Calculated properties

MoTiLi$_2$O$_4$ (P-6m2), using the Li$_2$HfMoO$_4$ cell parameters / PBEsol / near-Fermi-level density of states (DOS, window half-width ≈ 0.2 eV): 0.663 states/eV per atom / spin polarization P close to the Fermi level: -23.69 %
In$_3$NAs$_2$ (P3m1) / optB88-vdW / near-Fermi-level density of states (DOS, window half-width ≈ 0.2 eV): 0.144 states/eV per atom
MoN (P63/mmc) / PBE+SOC / near-Fermi-level density of states (DOS, window half-width ≈ 0.2 eV): 0.365 states/eV per atom
Ga$_6$Y (Pm-3m) / r2SCAN / near-Fermi-level density of states (DOS, window half-width ≈ 0.2 eV): 0.615 states/eV per atom
MoVS4 (P-6m2) / r2SCAN / near-Fermi-level density of states (DOS, window half-width ≈ 0.2 eV): 0.130 states/eV per atom / spin polarization P close to the Fermi level: -53.62 % / largest local spin magnetic moment μ$_{spin}$: 0.979 μB
CuCo (P-6m2), under uniaxial strain of +2% in the [11-20] direction, other dimensions fixed / WC / near-Fermi-level density of states (DOS, window half-width ≈ 0.2 eV): 1.039 states/eV per atom / average v$_F$: 3.062 10⁵ m/s / spin polarization P close to the Fermi level: -65.74 % / largest local spin magnetic moment μ$_{spin}$: 1.587 μB
NaC12, sheet / PBEsol (remark: doubtful) / near-Fermi-level density of states (DOS, window half-width ≈ 0.2 eV): 0.096 states/eV per atom
MoNbS$_4$, free-standing 2D crystal, in-plane uniaxial ε = +3%, ⊥ shortest lattice translation, other dimensions kept constant / r2SCAN / near-Fermi-level density of states (DOS, window half-width ≈ 0.2 eV): 0.424 states/eV per atom